Computed values

| Crystal | Space group | Case | Functional | Remark | Result |
|---|---|---|---|---|---|
| Ca-Zn compound Ca2Zn3 | Immm | (100) slab, 8.8 Å slab | DFT-r2SCAN | - | workfunction 3.10 eV |
| W4MoS7Se3 | Cm | sheet, 2 layers | rVV10 | doubtful | E_vac − E_CBM 4.34 eV |
| Zr5RuSb3 | P63/mcm | Pb substituting for Sb, 1 in 12 | rev-vdW-DF2 | - | density of states N(E) averaged over approximately E_F ± 0.4 eV 0.707 states/eV per atom |
| Lu2 O2 Se1(11-20) surface | P-3m1 | 5.6 Å slab | HSE12 | - | theoretical lowest direct bandgap 2.840 eV |
| strontium iridium gallium silicide (Sr2Ir2GaSi) | P4mm | point defect Ar_i^0, 24 atoms/cell | r²SCAN+SOC | - | density of states N(E) averaged over approximately E_F ± 0.4 eV 0.439 states/eV per atom |
| Mn2Si3Ge | Amm2 | - | DFT-r2SCAN | - | formation enthalpy -0.05 eV atom⁻¹ |
| Y-Pd-Tl compound YPdTl | P31m | point defect In_Tl, 1 in every 9 substituted | DFT-r2SCAN | - | substitutional energy -0.53 eV |
| cesium molybdenum telluride (CsMo3Te3) | - | (10-10) film, slab thickness of about 9 Å | HISS | - | theoretical energy gap 0.00 eV |
| sodium lanthanum titanium oxide (NaLaTiO4) | P4/nmm | - | r²SCAN0 | - | theoretical largest eigenvalue gap in the neighborhood of the Fermi level 5.454 eV; theoretical energy separation between the highest filled and lowest empty states 5.454 eV |
| Y3ScIn4 | P4/mmm | (110) surface, 7.7 Å film | AM05 | doubtful: it includes the strain energy of another functional's geometry | surface energy 1.09 J m⁻² |
| titanium tin oxide (Ti3SnO8) | P2 | - | SevenNet-0 (machine-learned potential) | - | mixing energy relative to TiO2 and SnO2 in the Pbcn structure 14.14 meV per atom |
| potassium calcium tin sulfide (K2CaSn2S4) | C2/m | (010) slab, 8.1 Å slab | optPBE-vdW | - | E_vac − E_CBM 3.32 eV |